First-principles data

ZnPdYGe2 (space group I-4m2) / r²SCAN+D3(BJ) / DOS near EF (about ±0.4 eV) 0.207 states/eV per atom
MgPt7Ge2Bi2 (space group Fmmm), gallium-for-germanium substitution (Ga(Ge)), on 1 of 4 sublattice sites / SG4 / DOS near EF (about ±0.4 eV) 0.577 states/eV per atom
Li3Co2Ti2Hf (space group Ama2) / GGA-PBEsol / DOS near EF (about ±0.4 eV) 0.789 states/eV per atom / E_mix (ref. Hf3Co2Li3 and Ti3Co2Li3, both P-62m) 14.92 meV atom⁻¹
Zn4MgCa2Ge3 (space group P-4m2), silver-for-magnesium substitution (Ag(Mg)), on 1 of 4 sublattice sites / HSE06 hybrid DFT / DOS near EF (about ±0.4 eV) 0.176 states/eV per atom
Sc4Ru3Si (space group P4/mmm) / HSE06 hybrid DFT / DOS near EF (about ±0.4 eV) 0.382 states/eV per atom
TaHfK2O6 (space group Fm-3m) / r2SCAN meta-GGA / DOS near EF (about ±0.4 eV) 0.487 states/eV per atom
Zr5Si3N (space group P-31m), neutral N vacancy, 54-atom cell / GGA-PBEsol / DOS near EF (about ±0.4 eV) 0.475 states/eV per atom
Mn5Si3-type Y5Si3, bismuth-for-silicon substitution (Bi(Si)), on 1 of 12 sublattice sites / r²SCAN+SOC / DOS near EF (about ±0.4 eV) 0.573 states/eV per atom
RhBa2 (space group P-3m1), neutral barium-site vacancy (V(Ba)) (site 1 of 3), 36 atoms per supercell / GGA-PBEsol / DOS near EF (about ±0.4 eV) 0.677 states/eV per atom
RuPdCaGe2 (space group I-4m2), platinum-for-palladium substitution (Pt(Pd)), on 1 of 5 sublattice sites / BLYP / DOS near EF (about ±0.4 eV) 0.412 states/eV per atom
Mg2RuGa (space group P63/mmc), Co substituting for Ru, 1 in 8 / HSE06 hybrid DFT / DOS near EF (about ±0.4 eV) 0.441 states/eV per atom
CuPdCa2P2 (space group P-6m2), neutral oxygen interstitial defect (O(i)), 24 atoms per supercell / GGA-PBEsol / DOS near EF (about ±0.4 eV) 0.226 states/eV per atom
AuLi2Ge (space group F-43m), neutral lithium-on-gold antisite (Li(Au)), 32 atoms per supercell / PBEsol+D3 / DOS near EF (about ±0.4 eV) 0.253 states/eV per atom
L12 TaIr3 (space group Pm-3m) / optB86b-vdW / DOS near EF (about ±0.4 eV) 0.414 states/eV per atom
Ga3Fe5 (space group Cmmm) / r2SCAN meta-GGA / DOS near EF (about ±0.4 eV) 0.472 states/eV per atom / spin polarization near the Fermi level -32.00 % / highest spin magnetic moment among all atomic sites 2.766 μB
CuAuRh2Sc4 (space group R-3m), cobalt-for-copper substitution (Co(Cu)), on 1 of 4 sublattice sites / HSE06 hybrid DFT / DOS near EF (about ±0.4 eV) 0.463 states/eV per atom